Simulation summary

Rh2OS2 in P2/c, monoclinic was studied in r2SCAN+rVV10, where its ΔH_f equals -0.6 eV/atom.
Within r2SCAN, ScSi3 in Pmma, orthorhombic is found to have a ΔH_f of -0.4 eV/atom.
Within r2SCAN+U, MgNiRuO4 in Imma, orthorhombic is found to have a ΔH_f of -1.7 eV/atom.
Cd2Zn3O5 in Pmn21, orthorhombic was studied in r2SCAN, where its ΔH_f equals -1.5 eV/atom.
NbSe3 (niobium triselenide) in P21/m, monoclinic (ISPIN = 1) was studied in r2SCAN+rVV10, where its ΔH_f equals -0.8 eV/atom.
Within r2SCAN+U+rVV10, Ta2MoO7 in P1 is found to have a ΔH_f of -2.8 eV/atom.
Sr3WTe5 in P2/m, monoclinic was studied in r2SCAN, where its ΔH_f equals -1.4 eV/atom.
SiTeS4 in P-1, triclinic was studied in r2SCAN+rVV10, where its ΔH_f equals -0.3 eV/atom.
Within r2SCAN, GeMoO4 in P-1, triclinic is found to have a ΔH_f of -1.9 eV/atom.
Within r2SCAN, BaTa5Ni3 in C2/m, monoclinic is found to have a ΔH_f of -0.2 eV/atom.
RuPS3 in C2/m, monoclinic was studied in r2SCAN+rVV10, where its ΔH_f equals -0.3 eV/atom.
V3Al in Cmcm, orthorhombic was studied in r2SCAN+rVV10, where its ΔH_f equals -0.1 eV/atom.
GeS4 in I41/amd was studied in r2SCAN+rVV10, where its ΔH_f equals -0.1 eV/atom.
MgTi3O4 in P-31m, trigonal was studied in r2SCAN+U, where its ΔH_f equals -2.7 eV/atom.
Sn2(PO4)F in P21/c was studied in r2SCAN+rVV10, where its ΔH_f equals -2.1 eV/atom.
Within PBE0, RbLiCl2 in P41212, tetragonal is found to have a ΔH_f of -2.0 eV/atom.
Zr2W3B3 in P21/m, monoclinic was studied in r2SCAN, where its ΔH_f equals -0.5 eV/atom.
HfSn3O5 in C2/m, monoclinic was studied in r2SCAN+rVV10, where its ΔH_f equals -2.1 eV/atom.
Within r2SCAN, LaTiVO6 in P-1, triclinic is found to have a ΔH_f of -3.3 eV/atom.
Within r2SCAN, C15 LaPt2 in Fd-3m is found to have a ΔH_f of -1.2 eV/atom.
TiTa4Se6S2 in P63/mmc was studied in r2SCAN+rVV10, where its ΔH_f equals -1.1 eV/atom.
Within r2SCAN, CsBeVS3 in Cmcm is found to have a ΔH_f of -1.3 eV/atom.
Within r2SCAN+U+rVV10, K2VO(SeO4)2 in Cc, monoclinic is found to have a ΔH_f of -1.5 eV/atom.
AlBO3 (aluminium orthoborate) in C2/c, monoclinic was studied in r2SCAN, where its ΔH_f equals -2.9 eV/atom.
Cu4CrSe5 in P-3m1, trigonal was studied in r2SCAN+rVV10, where its ΔH_f equals -0.3 eV/atom.
Ti2NbAl2 in C2/m, monoclinic was studied in r2SCAN, where its ΔH_f equals -0.4 eV/atom.
Within r2SCAN, Sc2TiSi in P42/n, tetragonal is found to have a ΔH_f of -0.5 eV/atom.
Sc6V6C2NH in Ima2, orthorhombic was studied in r2SCAN, where its ΔH_f equals -0.2 eV/atom.
Cr4Sb2P3 in Pm, monoclinic was studied in r2SCAN+rVV10, where its ΔH_f equals -0.4 eV/atom.
SrCaMoTe4 in P2/m, monoclinic was studied in r2SCAN+rVV10, where its ΔH_f equals -1.2 eV/atom.
InAl4As5 in C2, monoclinic was studied in r2SCAN+rVV10, where its ΔH_f equals -0.6 eV/atom.
YBiIrSe5 in Pmc21, orthorhombic was studied in r2SCAN+rVV10, where its ΔH_f equals -0.9 eV/atom.